HSE06 gives Bi$_{Si}$ in wurtzite-stannite ZnCu$_2$SiSe$_4$ (on 1 of 4 sublattice sites) a calculated widest gap near the Fermi level of 1.150 eV, a calculated gap between filled and empty levels of 0.369 eV, a net spin moment of the cell of 1 μB and a largest spin moment on one atom of 0.139 μB. In experiments on undoped ZnCu2SiSe4 (wurtz-stannite, Pmn21), the band gap is 2.2 eV (300 K, indirect).
r2SCAN predicts that the (110) surface of NbW [P4/nmm] (11.2 Å film) has a surface energy of 3.61 J/m².
HISS predicts that a sheet of CoCl3 has an electron affinity of 4.77 eV.
PBEsol predicts that the (110) surface of Fe$_2$CsSe$_3$ [Cmcm, orthorhombic] (d$_{slab}$ = 14.8 Å) has a net magnetic moment of 0.13 μB per atom.
r2SCAN predicts that the (110) surface of FeMnTi$_2$ [P4/mmm, tetragonal] (d$_{slab}$ = 6.2 Å) (remark: doubtful) has a surface energy of 2.10 J/m².
r2SCAN gives neutral Cu$_{Pd}$ (site 5 of 5) in CuPd$_{14}$Ta [P4/mmm, tetragonal] (32-atom supercell, elemental reference states) a formation energy of 0.01 eV.
r²SCAN+rVV10 gives neutral V$_{H}$ in SrHOI [P6$_3$mc, hexagonal] (32-atom supercell, elemental reference states) a formation energy of 2.86 eV.
rMS-RPBEl predicts that Au$_7$Cu$_2$ [P$\bar{3}$1m, trigonal] has a formation energy of -0.02 eV per atom.
r2SCAN predicts that Ni$_3$CoSi$_4$ [Pmc2$_1$, orthorhombic] has a density of states within about 0.4 eV of the Fermi level of 0.265 states/eV per atom.
rVV10 predicts that In$_{Tl}$ in ZrTl$_2$Br$_6$ [R$\bar{3}$, rhombohedral] (on 1 of 8 sublattice sites) has a substitution energy of 0.30 eV.
LDA predicts that MgAu5As [P4/mmm] has a density of states within about 0.4 eV of the Fermi level of 0.368 states/eV per atom.
r2SCAN predicts that the (100) surface of SnZr$_3$N [Cmcm, orthorhombic] (d$_{slab}$ = 3.4 Å) has a surface energy of 1.73 J/m².
HSE06 gives neutral Ge$_{Mg}$ in Ag$_2$MgGeTe$_4$ [I$\bar{4}$2m, tetragonal] (32-atom host supercell) a calculated gap between filled and empty levels of 0.000 eV.
r2SCAN gives Fe$_4$VTi$_3$Ta$_4$ [P2/m, monoclinic] (remark: doubtful) a bulk modulus of 168 GPa.
LDA predicts that the (11$\bar{2}$0) surface of Ga$_5$Sr [P6/mmm, hexagonal] (d$_{slab}$ = 11.4 Å) (remark: doubtful) has a density of states within about 0.2 eV of the Fermi level of 0.500 states/eV per atom.
r2SCAN predicts that the (11-20) surface of Pb3CdTe4 [R-3m] (6.7 Å film) has an electron affinity of 4.25 eV.
r2SCAN predicts that the (100) surface of KPdH [Cmcm] (10.9 Å film) has a calculated band gap of 0.84 eV.
PBEsol gives Ge$_{V}$ in V$_2$Mg$_3$O$_8$ [Cmce, orthorhombic] (on 1 of 4 sublattice sites) a net spin moment of the cell of 1 μB and a largest spin moment on one atom of 0.261 μB.
DD-r²SCANH gives Rb2PdF2Cl2 [Pmm2] a calculated gap between filled and empty levels of 6.009 eV.
r2SCAN gives Hf$_{Zr}$ (14-fold site) in Pt$_5$Zr$_3$ [P4/mmm, tetragonal] (on 1 of 12 sublattice sites) a substitution energy of -0.09 eV.
HSE06 predicts that V substituting for Cu in stannite Cu2ZnGeSe4 [I-42m] (1 in 8) (remark: doubtful: the moment doesn't fit the electron count, so bands are partly filled on this k-mesh) has a calculated widest gap near the Fermi level of 0.657 eV, a calculated gap between filled and empty levels of 0.000 eV, a net spin moment of the cell of 3.25 μB and a largest spin moment on one atom of 2.539 μB. In the lab, undoped Cu2ZnGeSe4 (tetragonal) shows a band gap of 1.63 eV.
PBEsol gives NbTl$_2$CsTe$_4$ [I$\bar{4}$2m, tetragonal] (remark: without LO-TO splitting) a highest zone-center phonon frequency of 264 cm⁻¹.
PBEsol predicts that Mg$_2$Ca$_6$N [Fm$\bar{3}$m, cubic] has a volume of 29.5 Å³ per atom.
HSE06 gives the (110) surface of LiCdBO3 [P-1] (13.1 Å film) a calculated band gap of 3.97 eV.
HSE06 predicts that P$_{N}$ (next to 4 Al and 2 In) in Al$_3$InSc$_2$N$_6$ [Pmm2, orthorhombic] (on 1 of 24 sublattice sites) (remark: doubtful: it includes the strain energy of another functional's geometry) has a substitution energy of 3.63 eV.
r2SCAN predicts that ordered Ta$_{0.5}$Nb$_{0.5}$W [F$\bar{4}$3m, cubic] has a lattice constant a of 6.445 Å.
HSE06 gives SnPtLi [F$\bar{4}$3m, cubic] a density of states within about 0.4 eV of the Fermi level of 0.404 states/eV per atom.
HSE06 gives ZnMn$_2$C [R3m, rhombohedral] (remark: doubtful: it includes the strain energy of another functional's geometry) a formation energy of 0.32 eV per atom.
r2SCAN predicts that neutral V$_{Mg}$ (site 1 of 4) in NiMg$_7$O$_8$ [P4/mmm, tetragonal] (32-atom supercell, elemental reference states) has a formation energy of 7.98 eV.
PET-OMAD-S+D3(BJ) (machine-learned potential) gives P$_{Se}$ (site 3 of 4) in AsSe$_2$ [C2/m, monoclinic] (on 1 of 24 sublattice sites) a substitution energy of 0.34 eV.
SevenNet-l3i5 (machine-learned potential) gives a neutral Pt vacancy (site 3 of 7) in Pt7PdGe2Si6 [Pm] (32-atom cell, from the pure elements) a formation energy of 1.50 eV.
PET-OMat-S (machine-learned potential) gives AuCu$_2$La [Cmcm, orthorhombic] a transverse speed of sound in a polycrystal of 1.599 km/s and an elastic Debye temperature of 196.1 K.